DFT results

compound; symmetry; functional; result
PaFeAsO5; C2/c; r²SCAN+U; "electron density-of-states effective mass 17 mₑ; electron effective density of states (Nc) at 300 K 1.7e+21 per cm³; ΔE to next CB (same spin) 0.00 eV; hole effective mass 6.9 mₑ; effective hole mass for density of states calculations 6.5 mₑ; effective DOS Nv (T = 300 K) 4.1e+20 per cm³"
Ba3As2; P-3m1; r²SCAN+rVV10; "electron density-of-states effective mass 0.62 mₑ; electron effective density of states (Nc) at 300 K 1.2e+19 per cm³; energy difference between the first and second conduction bands 1.56 eV; hole effective mass 0.49 mₑ; effective hole mass for density of states calculations 0.64 mₑ; effective DOS Nv (T = 300 K) 1.3e+19 per cm³"
Ga2Si2O7; P21/c; r2SCAN; "electron density-of-states effective mass 0.41 mₑ; electron effective density of states (Nc) at 300 K 6.5e+18 per cm³; energy difference between the first and second conduction bands 1.80 eV; hole effective mass 6.5 mₑ; effective hole mass for density of states calculations 16 mₑ; effective DOS Nv (T = 300 K) 1.6e+21 per cm³"
CsPbVBr6; C2; r²SCAN+U+rVV10; "electron density-of-states effective mass 8.0 mₑ; electron effective density of states (Nc) at 300 K 5.7e+20 per cm³; ΔE to next CB (same spin) 1.24 eV; ΔE from CBM to opposite-spin CBM 1.29 eV; hole effective mass 3.4 mₑ; effective hole mass for density of states calculations 3.2 mₑ"
C5H6OS; P212121; r²SCAN+rVV10; "electron density-of-states effective mass 7.1 mₑ; electron effective density of states (Nc) at 300 K 4.8e+20 per cm³; energy difference between the first and second conduction bands 0.00 eV; hole effective mass 5.5 mₑ; effective hole mass for density of states calculations 5.8 mₑ; effective DOS Nv (T = 300 K) 3.5e+20 per cm³"
CsSF5; P21/m; r2SCAN; "electron density-of-states effective mass 4.3 mₑ; electron effective density of states (Nc) at 300 K 2.2e+20 per cm³; energy difference between the first and second conduction bands 0.26 eV; hole effective mass 15 mₑ; effective hole mass for density of states calculations 13 mₑ; effective DOS Nv (T = 300 K) 1.1e+21 per cm³"
LiRbS; P4/nmm; r2SCAN; "electron density-of-states effective mass 0.36 mₑ; electron effective density of states (Nc) at 300 K 5.4e+18 per cm³; energy difference between the first and second conduction bands 0.44 eV; hole effective mass 1.6 mₑ; effective hole mass for density of states calculations 3.3 mₑ; effective DOS Nv (T = 300 K) 1.5e+20 per cm³"
CdSb2S4; C2/m; r²SCAN+rVV10; "electron density-of-states effective mass 0.56 mₑ; electron effective density of states (Nc) at 300 K 1e+19 per cm³; energy difference between the first and second conduction bands 0.88 eV; hole effective mass 1.2 mₑ; effective hole mass for density of states calculations 3.4 mₑ; effective DOS Nv (T = 300 K) 1.6e+20 per cm³"
BaBiO(AsO4); P-1; r2SCAN; "electron density-of-states effective mass 1.2 mₑ; electron effective density of states (Nc) at 300 K 3.2e+19 per cm³; energy difference between the first and second conduction bands 0.47 eV; hole effective mass 2.4 mₑ; effective hole mass for density of states calculations 3.1 mₑ; effective DOS Nv (T = 300 K) 1.3e+20 per cm³"
beta-Cu4BaS3; -; r2SCAN; "electron density-of-states effective mass 0.34 mₑ; electron effective density of states (Nc) at 300 K 5e+18 per cm³; energy difference between the first and second conduction bands 1.19 eV; hole effective mass 0.50 mₑ; effective hole mass for density of states calculations 0.79 mₑ; effective DOS Nv (T = 300 K) 1.8e+19 per cm³"
FeMg2I6; C2/m; r²SCAN+U+rVV10; "electron density-of-states effective mass 14 mₑ; electron effective density of states (Nc) at 300 K 1.3e+21 per cm³; ΔE to next CB (same spin) 0.25 eV; hole effective mass 2.2 mₑ; effective hole mass in the layer plane 2.0 mₑ; effective hole mass for density of states calculations 4.2 mₑ"
Cs2Zr(IO3)6; R-3; r2SCAN; "electron density-of-states effective mass 4.9 mₑ; electron effective density of states (Nc) at 300 K 2.7e+20 per cm³; energy difference between the first and second conduction bands 0.05 eV; hole effective mass 3.3 mₑ; effective hole mass for density of states calculations 3.3 mₑ; effective DOS Nv (T = 300 K) 1.5e+20 per cm³"
MoLaO4; I41/a; r²SCAN+U; "electron density-of-states effective mass 2.9 mₑ; electron effective density of states (Nc) at 300 K 1.2e+20 per cm³; ΔE to next CB (same spin) 0.00 eV; ΔE from CBM to opposite-spin CBM 0.45 eV; hole effective mass 4.3 mₑ; effective hole mass for density of states calculations 5.8 mₑ"
AlSCl7; Pc; r²SCAN+rVV10; "electron density-of-states effective mass 16 mₑ; electron effective density of states (Nc) at 300 K 1.7e+21 per cm³; energy difference between the first and second conduction bands 0.00 eV; hole effective mass 5.7 mₑ; effective hole mass for density of states calculations 8.4 mₑ; effective DOS Nv (T = 300 K) 6.1e+20 per cm³"
BiCO3F; P-62m; r2SCAN; "electron density-of-states effective mass 1.5 mₑ; electron effective density of states (Nc) at 300 K 4.4e+19 per cm³; energy difference between the first and second conduction bands 0.80 eV; hole effective mass 3.6 mₑ; effective hole mass for density of states calculations 13 mₑ; effective DOS Nv (T = 300 K) 1.1e+21 per cm³"
Na5AlP2O8F2; P-3; r2SCAN; "electron density-of-states effective mass 0.52 mₑ; electron effective density of states (Nc) at 300 K 9.5e+18 per cm³; energy difference between the first and second conduction bands 1.74 eV; hole effective mass 12 mₑ; effective hole mass for density of states calculations 9.2 mₑ; effective DOS Nv (T = 300 K) 7e+20 per cm³"
ErRbP2Se7; C2; r²SCAN+rVV10; "electron density-of-states effective mass 1.1 mₑ; electron effective density of states (Nc) at 300 K 3e+19 per cm³; energy difference between the first and second conduction bands 0.50 eV; hole effective mass 1.3 mₑ; effective hole mass for density of states calculations 2.5 mₑ; effective DOS Nv (T = 300 K) 1e+20 per cm³"
FeSm2LiO6; R-3; r²SCAN+U; "electron density-of-states effective mass 4.7 mₑ; electron effective density of states (Nc) at 300 K 2.6e+20 per cm³; ΔE to next CB (same spin) 0.09 eV; hole effective mass 1.6 mₑ; effective hole mass for density of states calculations 2.0 mₑ; effective DOS Nv (T = 300 K) 7e+19 per cm³"
AuZnO2; P-1; r2SCAN; "electron density-of-states effective mass 0.88 mₑ; electron effective density of states (Nc) at 300 K 2.1e+19 per cm³; energy difference between the first and second conduction bands 2.19 eV; hole effective mass 0.75 mₑ; effective hole mass for density of states calculations 1.2 mₑ; effective DOS Nv (T = 300 K) 3.4e+19 per cm³"
Li2NaCs2I5; C2/m; r²SCAN+rVV10; "electron density-of-states effective mass 0.34 mₑ; electron effective density of states (Nc) at 300 K 5.1e+18 per cm³; energy difference between the first and second conduction bands 0.60 eV; hole effective mass 1.5 mₑ; effective hole mass for density of states calculations 1.8 mₑ; effective DOS Nv (T = 300 K) 6e+19 per cm³"
CrCa2F6; P42/mnm; r²SCAN+U; "electron density-of-states effective mass 2.3 mₑ; electron effective density of states (Nc) at 300 K 8.8e+19 per cm³; ΔE to next CB (same spin) 0.00 eV; ΔE from CBM to opposite-spin CBM 0.78 eV; effective hole mass for density of states calculations 30 mₑ; effective DOS Nv (T = 300 K) 4.1e+21 per cm³"
Rb3SmV2O8; P-3m1; r2SCAN; "electron density-of-states effective mass 2.4 mₑ; electron effective density of states (Nc) at 300 K 9.4e+19 per cm³; energy difference between the first and second conduction bands 0.00 eV; hole effective mass 4.3 mₑ; effective hole mass for density of states calculations 12 mₑ; effective DOS Nv (T = 300 K) 1e+21 per cm³"
K3GdBr3Cl3; R3; r²SCAN+rVV10; "electron density-of-states effective mass 28 mₑ; electron effective density of states (Nc) at 300 K 3.7e+21 per cm³; ΔE to next CB (same spin) 0.06 eV; ΔE from CBM to opposite-spin CBM 1.23 eV; hole effective mass 8.3 mₑ; effective hole mass for density of states calculations 10 mₑ"
RhCuLiF6; C2/c; r2SCAN; "electron density-of-states effective mass 27 mₑ; electron effective density of states (Nc) at 300 K 3.6e+21 per cm³; ΔE to next CB (same spin) 1.45 eV; hole effective mass 9.7 mₑ; effective hole mass for density of states calculations 7.7 mₑ; effective DOS Nv (T = 300 K) 5.4e+20 per cm³"